Computed values

Compound  Case  Method  Remark  Segregation energy from the fifth atomic layer to the surface layer (negative if favourable) [eV]  Segregation energy E(atomic layer 2) − E(atomic layer 5) [eV]  Relative energy of the impurity in the third vs. the fifth atomic layer (negative if the third is more stable) [eV]  Segregation energy from layer 5 to layer 4, negative if favorable [eV]
(110) diamond surface with H coverage  neutral Sn atom on C's site, slab model with a 1.07 nm² lateral cell  HSE06-D3(BJ)//r²SCAN+rVV10  r2SCAN+rVV10 missed its lab check; includes a rearrangement of the surface  -7.32  -2.86  -0.64  -0.14
bare GaN(112̄0) surface  neutral P atom on N's site, slab model with a 1.14 nm² lateral cell  HSE06-D3(BJ)//r²SCAN+rVV10  r2SCAN+rVV10 missed its lab check  -2.44  -0.35  -0.25  -0.05